AgAlSe₂O₈ (C2/m), under 4 GPa pressure by sX-LDA -> calculated band gap Eg 4.52 eV
TaWV2C4 (C2/m) by HSE03 -> atomic volume 9.7 Å3/atom
HfIrSn (F-43m) by BLYP (remark: doubtful: it includes the strain energy of another functional's geometry) -> total energy with respect to the P6̄2m structure -138.8 meV atom⁻¹
H3GaNF3 (Aem2), +1.5% biaxial strain in the (010) plane by GLLB-SC (remark: doubtful) -> harmonic mean of the directional hole effective masses 6.298 m₀
NbCo₂ (P6₃/mmc), -4.5% biaxial strain parallel to (101̄0) by DFT-PBEsol -> total magnetic moment per atom 0.29 Bohr magnetons per atom
Nb₆GaGe (Pm3̄) by DFT-HSE06 -> calculated band gap Eg 0.00 eV
LaFe12 (I4/mmm) by DFT-HSE06 -> calculated band gap Eg 0.00 eV
InAl₄AsSb₄ (Imm2) by evGW0@PBEsol -> calculated band gap Eg 1.57 eV
ZrIr₂Pt (P4/mmm) by vdW-DF-cx -> formation energy from the elements -0.86 eV/atom
Sn₂BiNbO₆ (R3), +1.5% [112̄0] uniaxial strain by rev-vdW-DF2 -> harmonic mean of the directional hole effective masses 0.680 m₀, E_strained − E_unstrained 1.250 meV atom⁻¹, uniaxial stress (+ tensile, − compressive) 1.535 GPa
CsRb₃Cd₄O₂S₄ (P1) by DFT-HSE06 -> calculated band gap Eg 2.77 eV
Os₈Al (I4/mmm), keeping the Fe₈Al lattice by r²SCAN-L -> calculated band gap Eg 0.00 eV
C15 PuNi₂ (Fd3̄m) by DFT-r2SCAN -> total magnetic moment per atom 1.73 Bohr magnetons per atom
Fe₅Co₆Ga (Immm) by DFT-HSE06 (remark: doubtful: it includes the strain energy of another functional's geometry) -> formation energy from the elements -0.40 eV/atom
LuNiPb (P63mc) by optB88-vdW -> electronic density of states near the Fermi level (within about 0.2 eV) 0.775 states/eV per atom
Na2TlNbO4 (I-42m) by DD-r²SCANH -> calculated band gap Eg 5.61 eV
Ca₇Sb₃O₂ (I4/mmm) by DFT-PBEsol -> bulk modulus B 52 GPa
Hf₄Pd₄TlInSb₂ (I4̄) by DFT-r2SCAN (remark: doubtful) -> CBM effective mass 0.52 m₀
Pr₂PdZnO₆ (R3̄) by MACE-MPA-0 (machine-learned potential) -> lowest zone-center optical phonon frequency (negative if imaginary) -41.25 1/cm
Hg₄ZnSeTe₄ (Cm) by DFT-PBEsol -> formation energy from the elements -0.21 eV/atom
Al₈N₄AsP₃ (Cm), +1.5% [010] uniaxial strain by OFR2 -> E_strained − E_unstrained 2.156 meV atom⁻¹, uniaxial stress (+ tensile, − compressive) 2.833 GPa
TaP (tantalum phosphide) (I4₁md), -0.8% [110] uniaxial strain by PET-OMAD-S (machine-learned potential) -> atomic volume 15.4 Å3/atom
CoAgCu₆ (Pmm2) by DFT-PBEsol -> atomic volume 11.9 Å3/atom
NbSiC₂ (P3m1) by DFT-r2SCAN -> electronic density of states near the Fermi level (within about 0.4 eV) 0.315 states/eV per atom